DFT results

a-WO3 surface (4.1 OH nm⁻²) representing the native oxide of tungsten, reaction C2H5O* + H2O → EtOH + OH* at a full inhibitor layer of ethanol (bound by EtOH + OH* → C2H5O* + H2O; 3.4 per nm²), surface cell area 1.46 nm², p = 10 Pa | transition-state theory on rev-vdW-DF2//r2SCAN+rVV10 (remark: r2SCAN+rVV10 missed its lab check on layers' densities and losses; a lower path may exist; one patch of a glass that a learned potential made; the loss may only thin the layer) | log10(net TOF / s⁻¹) at 150 °C, without competing reactions: -7.7 | log10(net TOF / s⁻¹) at 250 °C, without competing reactions: -5.6 | log10(net TOF / s⁻¹) at 350 °C, without competing reactions: -4.2 | log10(net TOF / s⁻¹) at 450 °C, without competing reactions: -3.1
amorphous HfO2 surface with an OH density of 6.7 nm⁻², reaction MoCl5 → MoCl4* + Cl* at a full inhibitor layer of trimethoxy(propyl)silane (bound by Si(nPr)(OMe)3 + H* → SiC5H13O2* + CH4O; 2.5 per nm²), surface cell area 1.19 nm², p = 10 Pa | transition-state theory on r2SCAN+rVV10 (remark: not checked against measurements; a product has no bond to the surface, and might desorb; a surface atom is drawn up, over an unknown barrier; from a constrained structure, not a true saddle; one patch of a glass that a learned potential made; with estimated vibrations) | log10(net TOF / s⁻¹) at 250 °C, without competing reactions: -9.2 | log10(net TOF / s⁻¹) at 400 °C, without competing reactions: -7.6 | log10(net TOF / s⁻¹) at 550 °C, without competing reactions: -6.6